Calculated properties

4Hb-TaSe2 (P63/mmc), Sb substituting for Se (site 2 of 2), 1 in 32 by r²SCAN+D3(BJ) (remark: doubtful: the cells may differ in a second way, such as a distortion that only some of them made, so their differences needn't come from the stated change) => near-Fermi-level density of states (DOS, window half-width ≈ 0.4 eV) 0.524 states/eV per atom
1T-PtTe2, Ga_{Pt} center, 1 out of 9 by HSE06 => near-Fermi-level density of states (DOS, window half-width ≈ 0.4 eV) 0.261 states/eV per atom
GaAl3N3As (P3m1), neutral N vacancy (next to 1 Al and 3 Ga), 32-atom cell by mBEEF => near-Fermi-level density of states (DOS, window half-width ≈ 0.4 eV) 0.123 states/eV per atom
AuCu2Zn (Pmmm, #47) by PBEsol => near-Fermi-level density of states (DOS, window half-width ≈ 0.4 eV) 0.286 states/eV per atom
Ti6CuZn (P4/mmm, #123), v_{Ti}[0] center (next to 8 Ti and 4 Zn), periodic cell with 32 atoms by HISS => near-Fermi-level density of states (DOS, window half-width ≈ 0.4 eV) 0.906 states/eV per atom
Sr2Pt4GaAl3 (C222), Ba substituting for Sr, 1 in 6 by HSE03 => near-Fermi-level density of states (DOS, window half-width ≈ 0.4 eV) 0.417 states/eV per atom
Ti5Ge3 (P-31m, #162) by r2SCAN => near-Fermi-level density of states (DOS, window half-width ≈ 0.4 eV) 0.676 states/eV per atom
Sr2CuO3 (Immm), C substituting for O (next to 1 Cu), 1 in 15 by SOGGA => near-Fermi-level density of states (DOS, window half-width ≈ 0.4 eV) 0.266 states/eV per atom
Ti3NbS8 (P-3m1, #164) by LDA => near-Fermi-level density of states (DOS, window half-width ≈ 0.4 eV) 0.371 states/eV per atom, ΔE_mix vs. P-3m1 TiS2 and P-3m1 NbS2 -0.523 meV/atom
La6Zn17GaIn6 (C2, #5) by LDA => near-Fermi-level density of states (DOS, window half-width ≈ 0.4 eV) 0.429 states/eV per atom
SrRhAs (P63/mmc), neutral Sr interstitial, 24-atom cell by LDA => near-Fermi-level density of states (DOS, window half-width ≈ 0.4 eV) 0.664 states/eV per atom
Ti2RhPtAg2Al2 (P-4m2) by HISS+SOC => near-Fermi-level density of states (DOS, window half-width ≈ 0.4 eV) 0.428 states/eV per atom
CaF2-type NiSi2, Sc_{Ni} center, 1 out of 8 by rMS-RPBEl => near-Fermi-level density of states (DOS, window half-width ≈ 0.4 eV) 0.317 states/eV per atom
BaOsBiO6 (P312, #149), v_{O}[0] center, periodic cell with 27 atoms by HSE06 => near-Fermi-level density of states (DOS, window half-width ≈ 0.4 eV) 0.015 states/eV per atom, net magnetic moment of the simulation cell (spin only) 5 μB, highest spin moment of any atom 1.499 μB
D022 NbPd3, Li_{Pd} center (site 1 of 2), 6.67% Li doping by HSE06 => near-Fermi-level density of states (DOS, window half-width ≈ 0.4 eV) 0.374 states/eV per atom
Cr3CN (Cmcm, #63), O_{N} center, 1 out of 6 by r2SCAN => near-Fermi-level density of states (DOS, window half-width ≈ 0.4 eV) 0.727 states/eV per atom